| compound | symmetry | system | method | remark | result |
|---|---|---|---|---|---|
| tetragonal Al3Nb | I4/mmm | Zn_Al defect, lowest of the nonequivalent sites, elemental-reference or zero-vacancy-energy bounds for the rich limits, equilibrium with other compounds disregarded | r2SCAN | not checked against measurements | heat of solution of bulk zinc at the Nb-rich limit -0.22 eV; heat of solution of bulk zinc at the Al-rich limit 0.42 eV |
| 4H-SiC | P6_3mc | (Be_Si + Mg_Si) complex, 4H polytype, charge -1, spin 1/2, on the hexagonal site of Si and the hexagonal site of Si, about C1 symmetry, nucleus: Mg with 4 C at 2.06 to 2.19 Å, part of the defect, 2.17 Å from the atom with the most spin | r2SCAN on HSE06 geometries | may be spin-contaminated | ²⁵Mg nuclear quadrupole coupling constant -13.8 MHz; spin-up minus spin-down electron count in the atom's Voronoi cell 0.069 electrons |
| amine-functionalized monoclinic HfO2(001) (3.8 bridging NH2 per nm², 3.8 bridging OH per nm²) | - | band of the bend of OH bonded to two Hf (the highest in wavenumber of 3 such; one mode per cell) at the reacting site after the step N-H* + MoO2Cl2 → N-MoO2Cl* + HCl, 1.1 nm² supercell | PBEsol | such values missed their lab check in r2SCAN+rVV10; the product may have lower forms | harmonic frequency ω 1257 cm^-1 |
| interstitial hydrogen in amorphous indium tungsten zinc oxide (In:W:Zn = 3:1:2) | - | simulation cell of 155 atoms, sample ID 5, Fermi level at the conduction band bottom, energies vs. ½H2 | DD-PBE0 | a learned potential made the glass; not checked against measurements | formation energy at the most stable site in charge state +1 -0.24 eV; ΔE_f(q = -1) at the lowest-energy site, with q = -1 limited to the hydride -0.34 eV |
| Co(0001) (clean surface) | - | ordered monolayer of the phosphonic acid C10H6F17O3P (R-PO(OH)2 → RPO3H* + ½ H2, R = 1H,1H,2H,2H-perfluorodecyl), surface density 3.17 molecules per nm², 1 in each cell | rev-vdW-DF2 | this kind of calculation missed its lab check; such changes were mostly too negative | work function shift ΔΦ on coating 0.00 eV |
| bare TiC(100) | - | etch step CCl4(g) → CCl3 (on 2 Ti) + Cl (on 1 Ti), where the CCl3 is held only through its Cl, with no bond from its C to the surface (CCl4 breaking its C-Cl bond), 1.21 nm² cell | transition-state theory on rev-vdW-DF2//r2SCAN+rVV10 | not checked against measurements | log10 of the reaction rate per free site (s⁻¹) from the gas at 1 Torr and 250 °C 4.3; log10 of the reaction rate per free site (s⁻¹) from the gas at 1 Torr and 600 °C 3.7; log10(k/s⁻¹) from the adsorbed state at 25 °C 7.3; log10(k/s⁻¹) from the adsorbed state at 250 °C 9.9; log10(k/s⁻¹) from the adsorbed state at 600 °C 11.3 |
| barium and niobium co-doped HfO2, monoclinic P21/c polymorph, 6.25% and 12.5% of cation sites respectively | - | stress-free, Hf26Nb4Ba2O64 SQS supercell, one configuration | HSE06 on r2SCAN+rVV10 geometries | not checked against measurements | ΔE_HOMO relative to the polar Pca2_1 phase, aligned at the anions -0.22 eV; CBM relative to the polar Pca21 phase's CBM, anion-aligned 0.02 eV |
| Ti substituting for Si at the coincidence interface of C54 TiSi2(001) with N-terminated wurtzite AlN(000-1) | - | substituting for Si 2.9 Å from the interface plane, one antisite atom per 0.79 nm², matched at 4:9 surface cells, rotated by 0.1°, AlN strained by 2.5% and 1.9%, with a the shortest axis and c the longest | r2SCAN | not checked against measurements; an idealized interface, with no sites tried inside the AlN | solute binding energy relative to a substitutional site in bulk TiSi2, negative if bound -2.39 eV |
| reactant complex of the gas-phase addition Nb((CH3)3CN)(N(CH3)2)3 + N2H4 → Nb((CH3)3CNH)(N(CH3)2)3(NH2NH) | - | singlet spin state | ωB97X-D3(BJ) | - | ΔS(298 K, 1 bar) relative to separated reactants -162.3 J/(mol K); Hirshfeld charge of the first reactant fragment -0.15 e |
| aqueous cleavage of the Sn-O bond of Sn(CH3)(OH)2-OSn(OH)2CH3 (a cluster model of a tin-oxo resist) by HF with H3O⁺ | - | 3 additional explicit water molecules, 1 M preassociated etchant, incoming ligand binds to the metal first | r2SCAN-D4/SMD//B3LYP-D4 | this method missed its lab check; the metal has fewer neighbors than in many solids, so may react far more easily than its film; the metal may hold too few waters; ωB97M-V's barriers on metals are below measured ones; forms with a further bridge, which can be much lower, were left out | overall free-energy barrier ΔG‡ (25 °C, largest climb from the reactants or any earlier minimum) 31.6 kJ mol⁻¹; log10 of the Eyring rate constant per bond (s⁻¹) at 25 °C and 1 M preassociated etchant 7.3 |
| the aqueous cleavage of the Zn-Se bond of Zn(OH)(H2O)2-SeH (a cluster model of ZnSe) by water | - | 3 further explicit waters, in pure water, hydrolysis | ωB97M-V/SMD//B3LYP-D4 | this method missed its lab check; the metal has fewer neighbors than in many solids, so may react far more easily than its film; the metal may hold too few waters; ωB97M-V's barriers on metals are below measured ones | overall free-energy barrier ΔG‡ (25 °C, largest climb from the reactants or any earlier minimum) 50.5 kJ mol⁻¹; log₁₀(k_TST/s⁻¹) per bond (pure H₂O, 25 °C) 4.0 |
| In_i in amorphous Ti38B25N37 | - | seeded in the largest open-volume sites and relaxed, site-averaged | r2SCAN | a learned potential made the glass | QTAIM charge of In at the saddle point of the hop with the smallest migration barrier 0.50 e; volume assigned to indium by Bader partitioning at the transition state of the lowest-activation-energy hop 18.8 Å^3; atomic magnetic moment of In at the saddle of the minimum-barrier hop 0 μ_B; d_min(In–X), X = any atom, at the lowest-energy-barrier saddle point 2.23 angstrom |